Computed values

DFT-HSE06 run on interstitial H near the HfO2–GaAs(001) interface (Ga-terminated GaAs), 5.4 Å into the GaAs from interface 2, the lower cation-terminated (001) face of GaAs against HfO2, bonded to 1 As + 1 Ga at charge +1, bonded to 1 Ga at charge -1 (remark: one site in one model; this method missed its lab check) finished: A_iso(75As) of the atom with the highest spin population, q = 0 = 313.9 MHz
DFT-HSE06 run on regular As-As bond + O, near the Al2O3/GaAs(001) interface, As-terminated, top interface Al2O3/GaAs(001) with As termination, no. 1, 1.0 Å on the GaAs side (remark: one site in one model; the defect moves or rebonds away from this site; this method missed its lab check) finished: A_iso(75As) of the atom with the highest spin population, q = +1 = 86.4 MHz